Computed values

| formula | symmetry | method | result |
|---|---|---|---|
| In₃Mg₂Sr | No. 194 | r2SCAN | imaginary part of the dielectric constant due to interband transitions at 0.5 eV 101; imaginary part of the dielectric constant due to interband transitions at 0.75 eV 85; imaginary part of the dielectric constant due to interband transitions at 1 eV 77; imaginary part of the dielectric constant due to interband transitions at 1.25 eV 48; imaginary part of the dielectric constant due to interband transitions at 1.5 eV 36; imaginary part of the dielectric constant due to interband transitions at 2 eV 18 |
| C₁₈H₁₆N₂O₄ | No. 2 | r2SCAN+rVV10 | energy above the hull (EAH) 213 meV atom⁻¹; cohesion energy 5.13 eV atom⁻¹; ρ_calc 1.47 g/cm3 |
| PdAg₂Cl₆ | No. 58 | HSE06 | computed band-gap energy 1.39 eV |
| In₂(N₂H₆)F₈·2H₂O | No. 2 | r2SCAN+rVV10 | me* at 24° from [111̄] 0.55 m₀; me* at 16° from [11̄0] 0.63 m₀; me* at 7° from [111] 0.79 m₀ |
| Au₄La₃Si₄ | No. 71 | r2SCAN | R at λ = 450 nm 51 %; R at λ = 550 nm 51 %; R at λ = 633 nm 53 %; R at λ = 650 nm 53 % |
| AlMgY₃S₇ | No. 173 | r2SCAN | average QTAIM atomic volume of Y 14.7 Å³; average QTAIM atomic volume of Mg 5.2 Å³; average QTAIM atomic volume of Al 4.9 Å³; average QTAIM atomic volume of S 28.1 Å³ |
| LaSb₃Se₆ | No. 11 | r2SCAN+rVV10 | elastic tensor component C46 3.9 GPa |
| ScFeRhSi2 | I-4m2 | r2SCAN | average QTAIM atomic volume of Sc 11.3 Å³; average QTAIM atomic volume of Fe 13.4 Å³; average QTAIM atomic volume of Rh 19.9 Å³; average QTAIM atomic volume of Si 14.6 Å³ |